* AlGa2N3 in Cmc21, -4.5% uniaxial strain along [001]: GLLB-SC hole conductivity effective mass (directional harmonic mean) 0.569 m₀